formula & case & theory & remark & result \\
\hline
F dopant at the O site of amorphous In-Zn-O with cation ratio In:Zn = 1:1 & averaged over sites & HSE06 & a learned potential made the glass; not checked against measurements; a lower hop is often missed; one hop doesn't show how mobile it is; the sites that gave a value needn't be typical & minimum F jump barrier, charge state +1 1.75 eV \\
(N$_{2}$)_i in a-GaZnO (Ga:Zn = 1:5) & averaged over sites neighbouring voids & HSE06 (relaxed in HSE06) & a learned potential made the glass; not checked against measurements; a lower hop is often missed; one hop doesn't show how mobile it is & lowest single-jump migration energy E$_{m}$ of N$_{2}$ (charge 0) 1.52 eV \\
interstitial O in non-crystalline In-Ga oxide of metal ratio In:Ga = 1:5 & averaged over sites & HSE06 (relaxed in HSE06) & a learned potential made the glass; not checked against measurements; a lower hop is often missed & lowest single-hop barrier (charge -2, the spare oxide ion moves on) 0.89 eV \\
F interstitial in amorphous In-Ga-Zn-O (In:Ga:Zn = 3:2:1) & averaged over sites & HSE06 & a learned potential made the glass; not checked against measurements; a lower hop is often missed; one hop doesn't show how mobile it is & minimum F jump barrier, charge state -1 0.98 eV \\
F dopant at the O site of amorphous Ga-Zn-O with cation ratio Ga:Zn = 2:1 & mean over 6 sites with 2 Ga around the defect's anion & HSE06 & a learned potential made the glass; not checked against measurements; a lower hop is often missed; one hop doesn't show how mobile it is & minimum F jump barrier, charge state +1 1.54 eV \\
one F atom replacing one O atom in amorphous In-Ga-Zn oxide (In:Ga:Zn atomic ratio 4:2:3) & averaged over sites & HSE06 (relaxed in HSE06) & a learned potential made the glass; not checked against measurements; a lower hop is often missed; one hop doesn't show how mobile it is & minimum F jump barrier, charge state +1 1.67 eV \\
interstitial H in non-crystalline Sn-Zn oxide of metal ratio Sn:Zn = 1:2 & averaged over sites & DD-PBE0 & a learned potential made the glass; not checked against measurements; in r2SCAN it would probably ionise first at some sites & minimum single-hop migration barrier of H among metal sites, q = -1 0.99 eV \\
F interstitial in amorphous In-Ga-Zn-O (In:Ga:Zn = 5:1:6) & averaged over sites & HSE06 (relaxed in HSE06) & a learned potential made the glass; not checked against measurements; a lower hop is often missed; one hop doesn't show how mobile it is & minimum F jump barrier, charge state -1 0.92 eV \\
O interstitial in amorphous In-Ga-Zn-O (In:Ga:Zn = 2:1:2) & averaged over sites & DD-PBE0 & a learned potential made the glass; not checked against measurements; it may sooner change its charge at some sites; a lower hop is often missed & lowest single-hop barrier (charge -2, the spare oxide ion moves on) 0.60 eV \\
interstitial H in loosely packed, low-density amorphous InGaZnO$_{4}$ (4.75 g/cm³) & averaged over 3 sites, each with 1 Ga neighbours & HSE06 & a learned potential made the glass; not checked against measurements; in r2SCAN it would probably ionise first at some sites; a larger cell would probably lower r2SCAN's barrier at some sites & minimum barrier for a single hop converting M–H to hydroxyl, q = -1 1.60 eV \\